rev-vdW-DF2 gives cyclo[CH2CH2CH2CHCHCH] adsorbed on Al-terminated RuAl(100) a d(C_ads–Al_surf), shortest of 2.26 Å and a d_max(C-C) within the adsorbate of 1.53 Å.
rev-vdW-DF2 predicts that Al/Ni-terminated NiAl(110) with adsorbed CH₃C(CH)NH₂ has a d(C_ads–Al_surf), shortest of 1.98 Å, a d(C_ads–Ni_surf), shortest of 2.08 Å, a d(N_ads–Al_surf), shortest of 2.04 Å, a d_max(C-C) within the adsorbate of 1.51 Å and a d_C–N of the adsorbed species of 1.49 Å.
rev-vdW-DF2 gives CCCC(C)O adsorbed on the Al-terminated θ-CuAl₂(001) surface (remark: the surface itself rearranges) a d(C_ads–Al_surf), shortest of 1.95 Å, a d(O_ads–Al_surf), shortest of 1.82 Å, a d_max(C-C) within the adsorbate of 1.43 Å and a d_C–O of the adsorbed species of 1.36 Å.
rev-vdW-DF2 gives CH3CCH3 adsorbed on Al-terminated Al3Ti(110) a d(C_ads–Al_surf), shortest of 2.02 Å, a largest C-H bond length inside the adsorbate of 1.11 Å and a length of the C–C bond in the adsorbed state of 1.53 Å.
rev-vdW-DF2 gives CH2NH adsorbed on Al/Sc-terminated Al3Sc(111) a d(C_ads–Al_surf), shortest of 2.14 Å, a d(C_ads–Sc_surf), shortest of 2.39 Å, a d(N_ads–Al_surf), shortest of 1.92 Å, a d(N_ads–Sc_surf), shortest of 2.20 Å, a largest C-H bond length inside the adsorbate of 1.11 Å and a d_C–N of the adsorbed species of 1.47 Å.